Simulation summary

At the PET-OMAD-S (machine-learned potential) level, monoclinic MgSc2HfN4 (P2/m) (+2% uniaxial strain along [100]) shows a lowest optical phonon at the zone centre (negative if imaginary) of 122.6 cm⁻¹. At the LDA level, triclinic NaLi3Sn2O6 (P1) shows an energy of formation of -2.02 eV per atom. According to SCAN, cubic Mn2PtSn (F-43m) (remark: not the ground state) has a density of states within about 0.2 eV of the Fermi level of 1.119 states/eV per atom, a mean Fermi velocity of 2.254 10⁵ m/s, a spin polarisation near the Fermi level of -73.77 % and a largest spin moment on one atom of 3.995 μB. At the WC level, cubic K2TiRuC6 (Fm-3m) shows an energy of formation of 1.56 eV per atom. At the PBEsol level, trigonal Be2CdZn3Te6 (P3m1) (+3% shear strain between [1-100] and [11-20]) shows a lowest optical phonon at the zone centre (negative if imaginary) of 24.45 cm⁻¹. At the vdW-DF-cx level, MoRu2Ni (P-6m2) shows a density of states within about 0.2 eV of the Fermi level of 1.337 states/eV per atom and a mean Fermi velocity of 3.057 10⁵ m/s. At the PBEsol level, tetragonal ordered Cs0.25K0.75H (I4/mmm) shows a calculated smallest direct gap of 2.338 eV. At the HSE06 level, trigonal ScAgSe2 (P3m1) shows a calculated band gap of 2.09 eV. At the PBEsol level, Na4InI5 (Immm) shows a lowest optical phonon at the zone centre (negative if imaginary) of 24.67 cm⁻¹, a mean electronic relative permittivity of 4.376 and a long-wavelength refractive index (mean over directions) of 2.092. At the PBEsol level, orthorhombic La4O4TeS (Cmmm) (+1.6% biaxial strain in the (100) plane) shows a volume of 20.9 Å³ per atom. According to PBEsol, LaInO3 (P63/mmc) (-3% uniaxial strain along [11-20], other dimensions held) has a calculated band gap of 2.29 eV. At the BEEF-vdW level, rhombohedral BaPt3 (R-3m) shows an energy of formation of -0.64 eV per atom. At the r²SCAN level, rhombohedral ordered CdS0.25Te0.75 (R3m) shows an energy of formation of -0.59 eV per atom. At the r²SCAN level, rhombohedral InGaZnO4 (R3m) (-1% uniaxial strain along [0001]) shows a volume of 11.6 Å³ per atom. According to r2SCAN+rVV10, monoclinic Mo2SSeTe2 (Pm) has a mean distance from the Mo site to its 6 nearest neighbours of 2.635 Å. At the PET-OMat-S (machine-learned potential) level, trigonal GaAlPN (P3m1) shows a volume of 15.9 Å³ per atom. At the r2SCAN+D3(BJ)-ATM level, rhombohedral Na2SnTeO6 (R3) shows a lowest optical phonon at the zone centre (negative if imaginary) of 147.1 cm⁻¹, a mean electronic relative permittivity of 3.102, a long-wavelength refractive index (mean over directions) of 1.761 and a birefringence (extraordinary less ordinary index) of -0.195. According to r2SCAN+D3(BJ), trigonal Ga5Al3TeSe7 (P3m1) (remark: without LO-TO splitting) has a top optical phonon of 459 cm⁻¹. According to r2SCAN-L, trigonal ordered PbGe0.5Sn0.5 (P3m1) (-0.8% biaxial strain in the (0001) plane) has a density of states within about 0.2 eV of the Fermi level of 0.174 states/eV per atom. According to LDA, trigonal MgTlO6I (P312) (at 4 GPa) (remark: without LO-TO splitting) has a top optical phonon of 719 cm⁻¹. At the PBEsol level, tetragonal Zn2SnSiAs4 (I-42m) shows a bulk modulus of 68 GPa. According to PBEsol, cubic PdAl2 (Fm-3m) (+2.4% biaxial strain in the (001) plane) has a volume of 17.4 Å³ per atom. At the HISS level, FeAsTe (P21/c) (-1% uniaxial strain along [010]) (remark: without LO-TO splitting) shows a top optical phonon of 360 cm⁻¹. According to HSE06, tetragonal Pt2GaSi (P4/mmm) has a density of states within about 0.2 eV of the Fermi level of 0.238 states/eV per atom and a mean Fermi velocity of 10.23 10⁵ m/s. At the DD-RSH-CAM level, In2AlP2As (Cm) (at 2 GPa) shows a calculated smallest direct gap of 1.837 eV. According to SCAN, CsTaF6 (Fm-3m) has a volume of 29.2 Å³ per atom. According to LDA, orthorhombic TaTiSi4 (Amm2) (on the lattice of ZrTiSi4) has a density of states within about 0.2 eV of the Fermi level of 0.512 states/eV per atom. According to r2SCAN+rVV10, orthorhombic Sc2FeRuIn2 (Amm2) (remark: doubtful: the gap is so narrow that the bands may be inverted) has a mean electron mass of 6.91 electron masses. At the PBEsol level, monoclinic BaSr3Ag4P2As2 (Cm) shows a bulk modulus of 58 GPa. At the HSE06+D3 level, orthorhombic H5NCl2 (Imm2) (at 8 GPa) shows a lowest optical phonon at the zone centre (negative if imaginary) of 144.6 cm⁻¹. According to ωB97X, Sr5AsP7 (Cm) has a calculated smallest direct gap of 6.320 eV. At the SG4 level, tetragonal Mg3Pt2In (P4/mmm) shows an elastic constant C33 of 110.7 GPa, an elastic constant C44 of 28.90 GPa, a Poisson's ratio (Hill average) of 0.285, a longitudinal speed of sound in a polycrystal of 3.878 km/s, a transverse speed of sound in a polycrystal of 2.126 km/s and an elastic Debye temperature of 271.7 K.